MgAl2O4 in Imma was studied in PET-OMat-S (machine-learned potential), where its lowest optical phonon frequency at Γ (imaginary shown as negative) equals 225.2 cm⁻¹.
Within rev-vdW-DF2, Ag2PbSbI in P3m1 is found to have a lowest optical phonon frequency at Γ (imaginary shown as negative) of 22.26 cm⁻¹.